Calculated properties

1. two-layer MoSSe stack with atomic planes Se, Mo, S, S, Mo, Se from bottom to top, under interlayer sliding from AbA BcB into AbA CaC stacking, out-of-plane pressure of 2 GPa, stacking labeled bottom to top, anions in uppercase: r2SCAN+rVV10 (remark: not checked against measurements) critical shear stress for interlayer sliding 815 MPa, 2D elastic stiffness constant C11 of the monolayer 132.2 N/m, 2D elastic stiffness constant C12 of the monolayer 31.5 N/m
2. bilayer of H-MoSTe (S-Mo-Te from the bottom) on H-MoSTe (Te-Mo-S from the bottom) sliding from AbA BaB to AbA CbC stacking, bottom-up stacking notation, uppercase anions: r2SCAN+rVV10 (remark: not checked against measurements) peak interlayer shear stress (out of AbA CbC stacking) 491 MPa